Simulation summary

When CaHgZrF6 in F-43m is calculated with DFT-r2SCAN, the V/N is 18.2 Å3/atom. We ran DFT-PBE on Ni2Te in P4/nmm and found that its V/N is 15.2 Å3/atom.